Simulation summary

According to DFT (r2SCAN), Zr3SnC (space group Cmcm) has an intraband plasma frequency of 3.75 eV, an RMS Fermi velocity of 4.66 ×10⁵ m/s, an electrical resistivity times electron MFP of 17.0 ×10⁻¹⁶ Ω m², a minimum unscreened plasma frequency of 2.50 eV, a maximum plasma frequency of 4.98 eV and a resistivity–mean free path product along the best axis of 10.1 ×10⁻¹⁶ Ω m².
According to DFT (r2SCAN), Ag3Zn3Ga2 (space group C2/m) has an intraband plasma frequency of 6.16 eV, an RMS Fermi velocity of 10.5 ×10⁵ m/s, an electrical resistivity times electron MFP of 14.3 ×10⁻¹⁶ Ω m², a minimum unscreened plasma frequency of 5.59 eV, a maximum plasma frequency of 6.44 eV and a resistivity–mean free path product along the best axis of 13.4 ×10⁻¹⁶ Ω m².
At the DFT (r2SCAN) level, ordered ZnGa0.5Al4.5 (space group P4/mmm) shows an intraband plasma frequency of 10.77 eV, an RMS Fermi velocity of 14.8 ×10⁵ m/s, an electrical resistivity times electron MFP of 6.53 ×10⁻¹⁶ Ω m², a minimum unscreened plasma frequency of 10.41 eV, a maximum plasma frequency of 10.95 eV and a resistivity–mean free path product along the best axis of 6.30 ×10⁻¹⁶ Ω m².
According to DFT (r2SCAN), Nb4Mo2Ga3C3 (space group C2/c) has an intraband plasma frequency of 3.34 eV, an RMS Fermi velocity of 3.64 ×10⁵ m/s, an electrical resistivity times electron MFP of 17.5 ×10⁻¹⁶ Ω m², a minimum unscreened plasma frequency of 2.11 eV, a maximum plasma frequency of 3.87 eV and a resistivity–mean free path product along the best axis of 13.5 ×10⁻¹⁶ Ω m².
According to DFT (r2SCAN), Zr8C3Sb2N3 (space group P-3m1) has an intraband plasma frequency of 3.78 eV, an RMS Fermi velocity of 4.42 ×10⁵ m/s, an electrical resistivity times electron MFP of 16.9 ×10⁻¹⁶ Ω m², a minimum unscreened plasma frequency of 2.44 eV, a maximum plasma frequency of 4.30 eV and a resistivity–mean free path product along the best axis of 13.2 ×10⁻¹⁶ Ω m².
At the DFT (r2SCAN) level, Ba2Ir2Zn3Ga (space group Cm) shows an intraband plasma frequency of 3.56 eV, an RMS Fermi velocity of 4.40 ×10⁵ m/s, an electrical resistivity times electron MFP of 18.5 ×10⁻¹⁶ Ω m², a minimum unscreened plasma frequency of 2.52 eV, a maximum plasma frequency of 4.19 eV and a resistivity–mean free path product along the best axis of 13.2 ×10⁻¹⁶ Ω m².
According to DFT (r2SCAN), YRuRh2C (space group P4/mmm) has an intraband plasma frequency of 3.89 eV, an RMS Fermi velocity of 3.46 ×10⁵ m/s, an electrical resistivity times electron MFP of 12.4 ×10⁻¹⁶ Ω m², a minimum unscreened plasma frequency of 3.61 eV, a maximum plasma frequency of 4.40 eV and a resistivity–mean free path product along the best axis of 9.51 ×10⁻¹⁶ Ω m².
According to DFT (r2SCAN), eta-W3Fe3N has an intraband plasma frequency of 1.98 eV, an RMS Fermi velocity of 1.52 ×10⁵ m/s, an electrical resistivity times electron MFP of 21.5 ×10⁻¹⁶ Ω m² and a transport spin polarization P_t of 6 %.
At the DFT (r2SCAN) level, Pd8Bi2Sb (space group Immm) shows an intraband plasma frequency of 4.44 eV, an RMS Fermi velocity of 5.65 ×10⁵ m/s, an electrical resistivity times electron MFP of 15.5 ×10⁻¹⁶ Ω m², a minimum unscreened plasma frequency of 3.68 eV, a maximum plasma frequency of 5.45 eV and a resistivity–mean free path product along the best axis of 11.2 ×10⁻¹⁶ Ω m².
At the DFT (r2SCAN) level, ScHfCu2 (space group Fm-3m) shows an intraband plasma frequency of 4.56 eV, an RMS Fermi velocity of 4.07 ×10⁵ m/s and an electrical resistivity times electron MFP of 10.3 ×10⁻¹⁶ Ω m².
According to DFT (r2SCAN), ScZr4TiSi4 (space group P4/m) has an intraband plasma frequency of 1.91 eV, an RMS Fermi velocity of 2.21 ×10⁵ m/s, an electrical resistivity times electron MFP of 32.5 ×10⁻¹⁶ Ω m², a minimum unscreened plasma frequency of 1.82 eV, a maximum plasma frequency of 1.95 eV and a resistivity–mean free path product along the best axis of 31.8 ×10⁻¹⁶ Ω m².
According to DFT (r2SCAN), LaMg9Rh2 (space group I41/amd) has an intraband plasma frequency of 2.72 eV, an RMS Fermi velocity of 3.54 ×10⁵ m/s, an electrical resistivity times electron MFP of 25.2 ×10⁻¹⁶ Ω m², a minimum unscreened plasma frequency of 2.70 eV, a maximum plasma frequency of 2.77 eV and a resistivity–mean free path product along the best axis of 24.9 ×10⁻¹⁶ Ω m².
According to DFT (r2SCAN), BaLaPt2As2 (space group P-3m1) has an intraband plasma frequency of 3.46 eV, an RMS Fermi velocity of 7.16 ×10⁵ m/s, an electrical resistivity times electron MFP of 29.7 ×10⁻¹⁶ Ω m², a minimum unscreened plasma frequency of 0.56 eV, a maximum plasma frequency of 4.22 eV and a resistivity–mean free path product along the best axis of 20.0 ×10⁻¹⁶ Ω m².
According to DFT (r2SCAN), CuAu2Zn6 (space group Immm) has an intraband plasma frequency of 7.41 eV, an RMS Fermi velocity of 10.4 ×10⁵ m/s, an electrical resistivity times electron MFP of 10.0 ×10⁻¹⁶ Ω m², a minimum unscreened plasma frequency of 6.70 eV, a maximum plasma frequency of 7.80 eV and a resistivity–mean free path product along the best axis of 9.40 ×10⁻¹⁶ Ω m².
At the DFT (r2SCAN) level, BaGaSn (space group P3m1) shows an intraband plasma frequency of 3.27 eV, an RMS Fermi velocity of 5.42 ×10⁵ m/s, an electrical resistivity times electron MFP of 25.8 ×10⁻¹⁶ Ω m², a minimum unscreened plasma frequency of 3.01 eV, a maximum plasma frequency of 3.39 eV and a resistivity–mean free path product along the best axis of 24.4 ×10⁻¹⁶ Ω m².
According to DFT (r2SCAN), CaScGa3 (space group Cmcm) has an intraband plasma frequency of 3.41 eV, an RMS Fermi velocity of 4.26 ×10⁵ m/s, an electrical resistivity times electron MFP of 19.5 ×10⁻¹⁶ Ω m², a minimum unscreened plasma frequency of 2.09 eV, a maximum plasma frequency of 4.77 eV and a resistivity–mean free path product along the best axis of 10.7 ×10⁻¹⁶ Ω m².
According to DFT (r2SCAN), Bi3ScO7 (space group C2221) has an intraband plasma frequency of 0.56 eV, an RMS Fermi velocity of 1.78 ×10⁵ m/s, an electrical resistivity times electron MFP of 300 ×10⁻¹⁶ Ω m², a minimum unscreened plasma frequency of 0.29 eV, a maximum plasma frequency of 0.80 eV and a resistivity–mean free path product along the best axis of 163 ×10⁻¹⁶ Ω m².
At the DFT (r2SCAN) level, Hf2Zr4C3Sb3 (space group C2/c) shows an intraband plasma frequency of 4.40 eV, an RMS Fermi velocity of 5.34 ×10⁵ m/s, an electrical resistivity times electron MFP of 14.3 ×10⁻¹⁶ Ω m², a minimum unscreened plasma frequency of 3.39 eV, a maximum plasma frequency of 4.83 eV and a resistivity–mean free path product along the best axis of 12.0 ×10⁻¹⁶ Ω m².
According to DFT (r2SCAN), CoZn2 (space group Cmcm) has an intraband plasma frequency of 2.81 eV, an RMS Fermi velocity of 3.94 ×10⁵ m/s, an electrical resistivity times electron MFP of 27.3 ×10⁻¹⁶ Ω m², a minimum unscreened plasma frequency of 2.14 eV, a maximum plasma frequency of 3.37 eV and a resistivity–mean free path product along the best axis of 20.0 ×10⁻¹⁶ Ω m².
At the DFT (r2SCAN) level, NiPd12Pt3 (space group P4/mmm) shows an intraband plasma frequency of 5.34 eV, an RMS Fermi velocity of 3.40 ×10⁵ m/s, an electrical resistivity times electron MFP of 7.80 ×10⁻¹⁶ Ω m², a minimum unscreened plasma frequency of 4.88 eV, a maximum plasma frequency of 5.56 eV and a resistivity–mean free path product along the best axis of 7.17 ×10⁻¹⁶ Ω m².
According to DFT (r2SCAN), Ba2CuIn7 (space group P-4m2) has an intraband plasma frequency of 3.91 eV, an RMS Fermi velocity of 6.81 ×10⁵ m/s, an electrical resistivity times electron MFP of 23.0 ×10⁻¹⁶ Ω m², a minimum unscreened plasma frequency of 2.86 eV, a maximum plasma frequency of 4.34 eV and a resistivity–mean free path product along the best axis of 18.8 ×10⁻¹⁶ Ω m².
At the DFT (r2SCAN) level, Ca2Ni2Al (space group C2/c) shows an intraband plasma frequency of 2.65 eV, an RMS Fermi velocity of 3.32 ×10⁵ m/s, an electrical resistivity times electron MFP of 27.5 ×10⁻¹⁶ Ω m², a minimum unscreened plasma frequency of 1.89 eV, a maximum plasma frequency of 3.60 eV and a resistivity–mean free path product along the best axis of 17.1 ×10⁻¹⁶ Ω m².
At the r²SCAN+rVV10 level, CsMnZrSe3 (space group Cmcm) shows an intraband plasma frequency of 1.98 eV, an RMS Fermi velocity of 3.84 ×10⁵ m/s, an electrical resistivity times electron MFP of 51.9 ×10⁻¹⁶ Ω m², a minimum unscreened plasma frequency of 0.10 eV, a maximum plasma frequency of 2.80 eV and a resistivity–mean free path product along the best axis of 28.1 ×10⁻¹⁶ Ω m².
At the DFT (r2SCAN) level, Cu2RhGe (space group Fmmm) shows an intraband plasma frequency of 4.66 eV, an RMS Fermi velocity of 4.47 ×10⁵ m/s, an electrical resistivity times electron MFP of 11.7 ×10⁻¹⁶ Ω m², a minimum unscreened plasma frequency of 3.59 eV, a maximum plasma frequency of 5.40 eV and a resistivity–mean free path product along the best axis of 8.77 ×10⁻¹⁶ Ω m².